First-principles data

HSE06 run on Ba6Os2N6O [R-3], neutral O interstitial, 30-atom cell finished: M_tot per cell = 4 μ_B, maximum local spin moment = 0.433 μ_B
HSE06 run on orthorhombic Cu2SiS3 [Fdd2], O(S) defect (site 3 of 3), 1 in 12 finished: energy of substitution = -2.16 eV
PET-MAD-S 1.6 (machine-learned potential) run on rhombohedral intermetallic Ba3SrPt3 [R-3], Va(Sr)[0] defect, 28-atom cell, from the pure elements finished: defect formation energy = 2.39 eV
LDA run on orthorhombic molybdenum cobalt boride Mo2CoB2 [Immm], (1 0 0) face, 9.4 Å film finished: DOS near E_F (about ±0.2 eV) = 0.591 states/eV per atom
r²SCAN run on rhombohedral Ga6AsP5 [R3] finished: lattice constant a = 6.694 Å, c = 19.13 Å, density = 4.350 g cm⁻³, average nearest-neighbor distance = 2.364 Å, mean separation ⟨d⟩ between gallium and its 4 closest neighbors = 2.375 Å
HSE06 run on RhIn5 [I4/mcm], Sn substituting for In (10-fold site), 1 in 20 (remark: doubtful) finished: DOS near E_F (about ±0.4 eV) = 0.344 states/eV per atom
rVV10 run on trigonal lithium rhenium bromide Li2ReBr6 [P-31m], two-dimensional crystal, 2 layers (remark: not the ground state) finished: maximum local spin moment = 2.124 μ_B
r²SCAN run on tetragonal calcium platinum palladium silicide Ca2PtPd3Si4 [P-4m2], Ca(Pd)[0] defect (4-fold site), 40-atom cell finished: average outward displacement of the defect's nearest neighbors = 0.281 Å, displacement d_max of the most displaced host atom = 0.285 Å
PET-OMAD-S (machine-learned potential) run on monoclinic zirconium platinum nickel germanide Zr2PtNiGe4 [Pm], Ga(Ge) defect (next to 2 Ni and 1 Pt), 1 in 16 finished: energy of substitution = 0.00 eV
r2SCAN-L run on tetragonal intermetallic MgZr2Pt [P4mm] finished: DOS near E_F (about ±0.2 eV) = 0.523 states/eV per atom, mean Fermi velocity ⟨v_F⟩ = 4.776 10⁵ m/s
optB88-vdW run on monoclinic intermetallic W5Mo [C2/m], (1 1 0) face, 12.0 Å film finished: DOS near E_F (about ±0.2 eV) = 0.741 states/eV per atom
LAK run on hexagonal titanium gallium silicide Ti6GaSi [P-6m2] finished: DOS near E_F (about ±0.4 eV) = 0.788 states/eV per atom
PBEsol+DMFT run on hexagonal intermetallic Zr2Fe3Rh [P63/mmc], Va(Fe)[0] defect, 36-atom cell finished: maximum PM-phase persistent d-shell moment = 0.883 μ_B, largest instantaneous d-electron local moment = 2.006 μ_B
r²SCAN run on triclinic ordered MgSn0.75Ge0.25N2 [P1] finished: effective mass of electrons = 0.20 m_0
PBEsol+DMFT run on Heusler MnFe2Si finished: maximum PM-phase persistent d-shell moment = 2.666 μ_B, largest instantaneous d-electron local moment = 3.011 μ_B
mBEEF run on tetragonal intermetallic Mg3Pd4Al [I4/mmm], Pd(Mg)[0] defect (14-fold site), 32-atom cell finished: DOS near E_F (about ±0.4 eV) = 0.367 states/eV per atom